DFT results

Zr2IrAu (space group P4/mmm); r²SCAN; optical absorption per unit volume of a small spherical particle in water between 400 and 700 nm 20 μm²/μm³; optical absorption per unit volume of a small spherical particle in water between 700 and 1350 nm 4.1 μm²/μm³
Cs2Sc2Sb2S (space group I4/mmm); r2SCAN+rVV10; EFG tensor eigenvalue Vzz for S -0.74 ×10²¹ V/m²; ηQ(S) 0.00; magnitude of the S quadrupole coupling constant 1.25 MHz; highest zero-field quadrupole resonance frequency of the S nuclei 0.623 MHz